Relaxed structures from a DFT study of PdSi (Pnma); MnP-type structure, axes b < a < c, in tension along [010]

They can include metastable forms, forms that only their symmetry keeps from distorting, and reference structures, such as a clean host or a free molecule. Many lattices were held, and may come from another functional.

The crystal (PdSi), relaxed in r2SCAN with its tensile strain held at 1% and its other strains free:
{"group": "Pnma", "cell": {"a": 5.564, "b": 3.489, "c": 6.1}, "sites": [["Pd", "4c", 0.0028, 0.25, 0.1911], ["Si", "4c", 0.1758, 0.25, 0.5741]]}

The crystal (PdSi), relaxed in r2SCAN with its tensile strain held at 2.5% and its other strains free:
{"group": "Pnma", "cell": {"a": 5.541, "b": 3.541, "c": 6.058}, "sites": [["Pd", "4c", 0.0027, 0.25, 0.1909], ["Si", "4c", 0.1757, 0.25, 0.5766]]}

The crystal (PdSi), relaxed in r2SCAN with its tensile strain held at 5% and its other strains free:
{"group": "Pnma", "cell": {"a": 5.506, "b": 3.627, "c": 5.992}, "sites": [["Pd", "4c", 0.0024, 0.25, 0.1907], ["Si", "4c", 0.1754, 0.25, 0.5809]]}

The crystal (PdSi), relaxed in r2SCAN with its tensile strain held at 7.5% and its other strains free:
{"group": "Pnma", "cell": {"a": 5.474, "b": 3.713, "c": 5.922}, "sites": [["Pd", "4c", 0.0021, 0.25, 0.1907], ["Si", "4c", 0.1753, 0.25, 0.5857]]}

The crystal (PdSi), relaxed in r2SCAN with its tensile strain held at 10% and its other strains free:
{"group": "Pnma", "cell": {"a": 5.448, "b": 3.8, "c": 5.848}, "sites": [["Pd", "4c", 0.0021, 0.25, 0.1909], ["Si", "4c", 0.1758, 0.25, 0.5911]]}

The crystal (PdSi), relaxed in r2SCAN with its tensile strain held at 12.5% and its other strains free:
{"group": "Pnma", "cell": {"a": 5.425, "b": 3.886, "c": 5.776}, "sites": [["Pd", "4c", 0.0018, 0.25, 0.191], ["Si", "4c", 0.176, 0.25, 0.5966]]}

The crystal (PdSi), relaxed in r2SCAN with its tensile strain held at 15% and its other strains free:
{"group": "Pnma", "cell": {"a": 5.407, "b": 3.972, "c": 5.694}, "sites": [["Pd", "4c", 0.001, 0.25, 0.1909], ["Si", "4c", 0.1747, 0.25, 0.602]]}

The crystal (PdSi), relaxed in r2SCAN with its tensile strain held at 17.5% and its other strains free:
{"group": "Pnma", "cell": {"a": 5.397, "b": 4.059, "c": 5.595}, "sites": [["Pd", "4c", 0, 0.25, 0.1908], ["Si", "4c", 0.1727, 0.25, 0.6086]]}

The crystal (PdSi), relaxed in r2SCAN with its tensile strain held at 22.5% and its other strains free:
{"group": "Pnma", "cell": {"a": 5.374, "b": 4.232, "c": 5.342}, "sites": [["Pd", "4c", 0.0004, 0.75, 0.687], ["Si", "4c", 0.1623, 0.25, 0.8753]]}

The crystal (PdSi), relaxed in r2SCAN with its tensile strain held at 21.25% and its other strains free:
{"group": "Pnma", "cell": {"a": 5.379, "b": 4.188, "c": 5.418}, "sites": [["Pd", "4c", 0.0001, 0.75, 0.8109], ["Si", "4c", 0.167, 0.25, 0.6203]]}

The crystal (PdSi), relaxed in r2SCAN with its tensile strain held at 20% and its other strains free:
{"group": "Pnma", "cell": {"a": 5.386, "b": 4.145, "c": 5.479}, "sites": [["Pd", "4c", 0, 0.75, 0.8101], ["Si", "4c", 0.1695, 0.25, 0.6164]]}

The crystal (PdSi), relaxed in PBEsol with its tensile strain held at 1% and its other strains free:
{"group": "Pnma", "cell": {"a": 5.539, "b": 3.477, "c": 6.054}, "sites": [["Pd", "4c", 0.0052, 0.25, 0.1896], ["Si", "4c", 0.1764, 0.25, 0.5759]]}

The crystal (PdSi), relaxed in PBEsol with its tensile strain held at 2.5% and its other strains free:
{"group": "Pnma", "cell": {"a": 5.514, "b": 3.528, "c": 6.011}, "sites": [["Pd", "4c", 0.0052, 0.25, 0.1893], ["Si", "4c", 0.1761, 0.25, 0.5786]]}

The crystal (PdSi), relaxed in PBEsol with its tensile strain held at 5% and its other strains free:
{"group": "Pnma", "cell": {"a": 5.475, "b": 3.614, "c": 5.942}, "sites": [["Pd", "4c", 0.0051, 0.75, 0.689], ["Si", "4c", 0.1756, 0.75, 0.0834]]}

The crystal (PdSi), relaxed in PBEsol with its tensile strain held at 7.5% and its other strains free:
{"group": "Pnma", "cell": {"a": 5.44, "b": 3.701, "c": 5.868}, "sites": [["Pd", "4c", 0.0051, 0.25, 0.1889], ["Si", "4c", 0.1754, 0.25, 0.5886]]}

The crystal (PdSi), relaxed in PBEsol with its tensile strain held at 10% and its other strains free:
{"group": "Pnma", "cell": {"a": 5.412, "b": 3.787, "c": 5.79}, "sites": [["Pd", "4c", 0.0052, 0.25, 0.1889], ["Si", "4c", 0.1757, 0.25, 0.5944]]}

The crystal (PdSi), relaxed in PBEsol with its tensile strain held at 12.5% and its other strains free:
{"group": "Pnma", "cell": {"a": 5.388, "b": 3.873, "c": 5.713}, "sites": [["Pd", "4c", 0.0052, 0.75, 0.6886], ["Si", "4c", 0.1754, 0.75, 0.1001]]}

The crystal (PdSi), relaxed in PBEsol with its tensile strain held at 15% and its other strains free:
{"group": "Pnma", "cell": {"a": 5.366, "b": 3.959, "c": 5.629}, "sites": [["Pd", "4c", 0.0049, 0.25, 0.1882], ["Si", "4c", 0.1741, 0.25, 0.6059]]}

The crystal (PdSi), relaxed in PBEsol with its tensile strain held at 20% and its other strains free:
{"group": "Pnma", "cell": {"a": 5.348, "b": 4.131, "c": 5.383}, "sites": [["Pd", "4c", 0.0054, 0.25, 0.187], ["Si", "4c", 0.169, 0.25, 0.6225]]}

The crystal (PdSi), relaxed in PBEsol with its tensile strain held at 17.5% and its other strains free:
{"group": "Pnma", "cell": {"a": 5.356, "b": 4.045, "c": 5.513}, "sites": [["Pd", "4c", 0.005, 0.25, 0.3121], ["Si", "4c", 0.1721, 0.25, 0.8862]]}

The crystal (PdSi), relaxed in RPBE with its tensile strain held at 1% and its other strains free:
{"group": "Pnma", "cell": {"a": 5.65, "b": 3.501, "c": 6.206}, "sites": [["Pd", "4c", 0.0033, 0.25, 0.1912], ["Si", "4c", 0.1762, 0.25, 0.5728]]}

The crystal (PdSi), relaxed in RPBE with its tensile strain held at 2.5% and its other strains free:
{"group": "Pnma", "cell": {"a": 5.626, "b": 3.553, "c": 6.162}, "sites": [["Pd", "4c", 0.0032, 0.25, 0.191], ["Si", "4c", 0.176, 0.25, 0.5754]]}

The crystal (PdSi), relaxed in RPBE with its tensile strain held at 5% and its other strains free:
{"group": "Pnma", "cell": {"a": 5.589, "b": 3.64, "c": 6.092}, "sites": [["Pd", "4c", 0.003, 0.25, 0.1907], ["Si", "4c", 0.1758, 0.25, 0.5798]]}

The crystal (PdSi), relaxed in RPBE with its tensile strain held at 7.5% and its other strains free:
{"group": "Pnma", "cell": {"a": 5.556, "b": 3.727, "c": 6.021}, "sites": [["Pd", "4c", 0.0028, 0.25, 0.1905], ["Si", "4c", 0.1754, 0.25, 0.5845]]}

The crystal (PdSi), relaxed in RPBE with its tensile strain held at 10% and its other strains free:
{"group": "Pnma", "cell": {"a": 5.528, "b": 3.813, "c": 5.945}, "sites": [["Pd", "4c", 0.0026, 0.25, 0.1907], ["Si", "4c", 0.1756, 0.25, 0.5899]]}

The crystal (PdSi), relaxed in RPBE with its tensile strain held at 12.5% and its other strains free:
{"group": "Pnma", "cell": {"a": 5.504, "b": 3.9, "c": 5.865}, "sites": [["Pd", "4c", 0.0027, 0.25, 0.1907], ["Si", "4c", 0.1759, 0.25, 0.5957]]}

The crystal (PdSi), relaxed in RPBE with its tensile strain held at 15% and its other strains free:
{"group": "Pnma", "cell": {"a": 5.484, "b": 3.987, "c": 5.786}, "sites": [["Pd", "4c", 0.0026, 0.75, 0.1905], ["Si", "4c", 0.1754, 0.75, 0.6013]]}

The crystal (PdSi), relaxed in RPBE with its tensile strain held at 17.5% and its other strains free:
{"group": "Pnma", "cell": {"a": 5.472, "b": 4.073, "c": 5.685}, "sites": [["Pd", "4c", 0.002, 0.25, 0.1902], ["Si", "4c", 0.1737, 0.25, 0.6079]]}

The crystal (PdSi), relaxed in RPBE with its tensile strain held at 22.5% and its other strains free:
{"group": "Pnma", "cell": {"a": 5.449, "b": 4.247, "c": 5.441}, "sites": [["Pd", "4c", 0.0022, 0.25, 0.1875], ["Si", "4c", 0.1655, 0.25, 0.6237]]}

The crystal (PdSi), relaxed in RPBE with its tensile strain held at 21.25% and its other strains free:
{"group": "Pnma", "cell": {"a": 5.456, "b": 4.203, "c": 5.508}, "sites": [["Pd", "4c", 0.0019, 0.25, 0.1889], ["Si", "4c", 0.1689, 0.25, 0.6195]]}

The crystal (PdSi), relaxed in RPBE with its tensile strain held at 20% and its other strains free:
{"group": "Pnma", "cell": {"a": 5.461, "b": 4.16, "c": 5.571}, "sites": [["Pd", "4c", 0.002, 0.25, 0.1897], ["Si", "4c", 0.1711, 0.25, 0.6156]]}
